Sb2Te3, 2D slab, under an in-plane biaxial strain of -2%; PBE; lowest zone-center optical phonon frequency (negative if imaginary): 44.94 cm^-1
Pb2TiSnO6 (space group P4/mmm); SevenNet-0 (machine-learned potential); lowest zone-center optical phonon frequency (negative if imaginary): -230.1 cm^-1
AlGaAg2Te4 (space group I-4, No. 82); PET-MAD-S 1.6 (machine-learned potential); lowest zone-center optical phonon frequency (negative if imaginary): 34.66 cm^-1
InBNSb (space group P3m1, No. 156); SevenNet-0 (machine-learned potential) (remark: doubtful: it relaxed to a cell whose proportions differ from the given one's by over 8%); lowest zone-center optical phonon frequency (negative if imaginary): 62.90 cm^-1
zinc-blende GaP, uniaxial strain ε = +2% along [110]; r2SCAN; lowest zone-center optical phonon frequency (negative if imaginary): 353.4 cm^-1
ordered In0.75Ga0.25 (space group Cmmm, No. 65), external pressure of 2 GPa; LDA; lowest zone-center optical phonon frequency (negative if imaginary): 23.09 cm^-1
ordered Si0.5Ge0.25Sn0.25 (space group R3m, No. 160), uniaxial strain ε = +2.4% along [1-100]; PET-MAD-S 1.6 (machine-learned potential); lowest zone-center optical phonon frequency (negative if imaginary): 64.02 cm^-1
NiSi2 (space group Fm-3m, No. 225), biaxially strained by +2.4% in the (001) plane; MACE-MPA-0 (machine-learned potential); lowest zone-center optical phonon frequency (negative if imaginary): 244.1 cm^-1